DFT results

Within r2SCAN+rVV10, the reaction O-H* + SiH4 → O-SiH3* + H2 (first ligand exchange) on hydroxylated m-HfO2(-111) with 2.3 terminal and 2.3 bridging OH per nm² (1.31 nm² supercell) is found to have a zero-point energy correction to the adsorption energy before reaction of 0.13 eV and a reaction zero-point energy change ΔZPE (infinitely separated reactants to infinitely separated products) of -0.13 eV.
Within r2SCAN+rVV10, the reaction SnH4(g) → SnH3* + H* (dissociative adsorption) at the two atoms of one dimer (bare Ge and bare Ge) on adsorbate-free Si(001)-(2×1) (2.36 nm² surface cell) is found to have a zero-point energy correction to the adsorption energy before reaction of 0.02 eV.
Within r2SCAN+rVV10, the ligand transfer O* + SO2Cl2 → O-SO2Cl* + Cl*, which hands Cl to a top Y atom (originally bonded to 5 O) on (111)-oriented bixbyite Y2O3 with a clean surface (1.94 nm² surface cell) is found to have a zero-point correction to the adsorption energy before reaction of 0.04 eV and a zero-point contribution to the reaction energy, referenced to the separated reactants and taken to the product of 0.06 eV.
Within r2SCAN+rVV10, the ligand transfer F* + Al(NMe2)3 → NMe2* + AlF(NMe2)2, which hands NMe2 to a top La atom (originally bonded to 9 F) on (0001) LaF3 surface (1.33 nm² surface cell) is found to have a zero-point correction to the adsorption energy before reaction of -0.01 eV and a zero-point correction to ΔE_r, non-interacting reactants to non-interacting products of -0.01 eV.
The etch step (*Ge)2(*GeBr)GeBr + H(g) → (*Ge)(*GeBr)GeHBr + *Ge• (H• breaking the Ge-Ge back bond) on germanium (100) surface in the 2×1 reconstruction with one bromine atom at each end of every dimer (1.28 nm² surface cell) was studied in r2SCAN+rVV10, where its ZPE correction to the reactant adsorption energy equals 0.03 eV and its vibrational zero-point correction to the product energy with respect to the infinitely separated reactants equals 0.19 eV.
Within r2SCAN+rVV10, the reaction O-ZnCl* + H2O → O-Zn(OH)* + HCl (co-reactant's ligand exchange; following O-H* + ZnCl2 → O-ZnCl* + HCl; the grafted Zn is bonded to one O and one OH of the surface) on amorphous InGaZnO4 with 6.9 OH per nm² (1.16 nm² cell) (remark: one patch of a glass that a learned potential made) is found to have a zero-point energy correction to the adsorption energy before reaction of 0.11 eV and a reaction zero-point energy change ΔZPE (infinitely separated reactants to infinitely separated products) of -0.04 eV.
Within r2SCAN+rVV10, the etch step (*C)3CH + HCl(g) → (*C)2CHCl + *CH (HCl breaking the C-C back bond) on H-covered diamond(111) at 1 monolayer (H : top C = 1:1) (0.88 nm² surface cell) is found to have a ZPE correction to the reactant adsorption energy of 0 eV.
Within r2SCAN+rVV10, the ligand transfer F* + AlCl2(CH3) → Cl* + AlFCl(CH3), which hands Cl to a top In atom (originally bonded to 6 F) on (01-12) InF3 surface (1.17 nm² surface cell) is found to have a zero-point correction to the adsorption energy before reaction of 0.01 eV.
The reaction O-AlEt2* + OH → O-AlEt(OH)* + Et (ligand's substitution by a radical; following O-H* + AlEt3 → O-AlEt2* + C2H6; the grafted Al is bonded to one O and one OH of the surface) on hydroxyl-terminated α-Al2O3(0001), 15.3 bridging OH per nm² (1.37 nm² surface cell) was studied in r2SCAN+rVV10 (remark: an electron probably moves on adsorption; the surface has already gained unpaired spins), where its zero-point energy correction to the adsorption energy before reaction equals 0.10 eV.
Within r2SCAN+rVV10, the etch step (*C)SiF3 + HF(g) → *CH + SiF4(g) (HF breaking the last Si-C back bond; once the site has reacted with 2 HF) on 4H-SiC(0001), with one H on each top Si atom (0.98 nm² cell) (remark: on the hexagonally stacked one of this polytype's two terraces) is found to have a ZPE correction to the reactant adsorption energy of 0.05 eV.
The etch step (*Si)(*SiH)2Si• + CF3I(g) → (*Si)(*SiH)2SiI + CF3(g) (the dangling bond taking I from CF3I) on H/Si(110) at a coverage of one H on every top-layer Si atom (1.25 nm² surface cell) was studied in r2SCAN+rVV10, where its ZPE correction to the reactant adsorption energy equals 0 eV and its ZPVE term in ΔE_r (sep. reactants → sep. products) equals -0.02 eV.
Within r2SCAN+rVV10, the reaction Ga(C2H5)3(g) + NH2* → NH(Ga(C2H5)2)* + C2H6(g) (exchange with a surface group; the two bonds swap partners) at a surface Al atom on otherwise bare AlN(10-10) (with an H-terminated N neighbour, 1.23 nm² supercell) is found to have a zero-point energy correction to the adsorption energy before reaction of 0.07 eV and a change in the reaction energy on including ZPE, for separated reactants going to separated products of 0.00 eV.
Within r2SCAN+rVV10, the reaction O-H* + AlCl3 → O-AlCl2* + HCl (first ligand exchange) on (-111) surface of monoclinic ZrO2, hydroxylated with 2.3 terminal and 2.3 bridging OH plus 2.3 H2O per nm² (1.33 nm² supercell) (remark: includes a rearrangement of the surface) is found to have a zero-point energy correction to the adsorption energy before reaction of 0.01 eV.
Within r2SCAN+rVV10, the reaction O-H* + Ti(NMe2)4 → O-Ti(NMe2)3* + HNMe2 (first ligand exchange) on hydroxylated (110) face of rutile SnO2 with 4.7 terminal OH and 4.7 bridging OH per nm² (1.29 nm² surface cell) (remark: charge probably enters the slab's conduction band, so it's sensitive to the k-mesh and method; sensitive to the slab's thickness) is found to have a zero-point energy correction to the adsorption energy before reaction of 0.02 eV.
The etch step (*O)3Si(CH3) + HF(g) → (*O)2SiF(CH3) + *OH (HF breaking the Si-O back bond) on α-cristobalite SiO2(101) at 4.9 Si-CH3 groups/nm² (1.63 nm² surface cell) was studied in r2SCAN+rVV10, where its ZPE correction to the reactant adsorption energy equals 0.07 eV and its vibrational zero-point correction to the product energy with respect to the infinitely separated reactants equals 0.13 eV.